compound; symmetry; system; theory; remark; result
Pb2ZrTiO6; R3m; interstitial Ru; HSE06; this charge state isn't settled; "shortest Ru–O separation, defect charge +6 1.87 Å; shortest Ru–O separation, defect charge +5 1.90 Å; shortest Ru–O separation, defect charge +4 1.90 Å; shortest Ru–O separation, defect charge +3 2.03 Å; shortest Ru–O separation, defect charge +2 2.10 Å; shortest Ru–O separation, defect charge +1 2.12 Å"
wurtzite BeO; P63mc; Ru on Be's site; DD-RSH-CAM; -; "shortest Ru–O separation, defect charge +3 1.73 Å; Ru displacement from the ideal lattice site, charge state +3 0.30 Å; shortest Ru–O separation, defect charge +2 1.82 Å; Ru displacement from the ideal lattice site, charge state +2 0.25 Å; shortest Ru–O separation, defect charge +1 1.90 Å; Ru displacement from the ideal lattice site, charge state +1 0.29 Å"
HfO2 (hafnium(IV) oxide); #29; Ru_i; HSE06; -; shortest Ru–O separation, defect charge -2 2.00 Å
ZrO2; P42/nmc; Ru on Zr's site; HSE06; -; "shortest Ru–O separation, defect charge -1 2.02 Å; Ru displacement from the ideal lattice site, charge state -1 0.34 Å; shortest Ru–O separation, defect charge -4 2.02 Å; Ru displacement from the ideal lattice site, charge state -4 1.28 Å"
ferroelectric lithium metatantalate; -; Ru_Li; r²SCAN; -; "shortest Ru–O separation, defect charge +2 2.04 Å; Ru displacement from the ideal lattice site, charge state +2 0.31 Å; shortest Ru–O separation, defect charge +1 2.10 Å; Ru displacement from the ideal lattice site, charge state +1 0.39 Å; shortest Ru–O separation, defect charge 0 2.13 Å; Ru displacement from the ideal lattice site, charge state 0 0.39 Å"